Simulation summary

Compound  Functional  Remark  E(step foot) − E(terrace) [eV]
lone Mo adatom on stepped Ag(111) at the B step (triangular microfacet)  PBEsol  the adatom is metastable, as it's lower once it enters or rearranges the surface  -0.828
lone Fe adatom on stepped Ir(111) at the B step (triangular microfacet)  RPBE  -  -0.645
a single Ru adatom at an A step (with a square microfacet), with Si in every third site of its edge, of Ru(0001)  RPBE  functionals disagree on its spin; the added element's arrangement is assumed  -0.983
a single Zn adatom at an A step (with a square microfacet) of Cu(111)  RPBE  -  -0.372